Simulation summary

Within r2SCAN with half a core hole, an O atom (neighbours Ga at 1.83 Å (which has 4 O), Zn at 2.06 Å (5 O), In at 2.12 Å (5 O), Zn at 2.14 Å (5 O)) in amorphous InGaZnO4 (defect-free, quenched sample 5, 1 eV broadening, energy scale calibrated to ZnO's measured peak) (remark: not checked against measurements; a learned potential made the glass) is found to have a peak cross-section of the O K-edge absorption (1st of 2 peaks) of 1.46 Mb and a peak cross-section of the O K-edge absorption (2nd of 2 peaks) of 0.85 Mb.